Simulation summary

[rev-vdW-DF2] surface step CHCHCHCCHCH* + O* → CHCHCCHCCH* + OH* on the (100) face of rhodium (remark: this method missed its lab check): E_TS − E_IS, with the reactants adsorbed separately as the initial state = 1.59 eV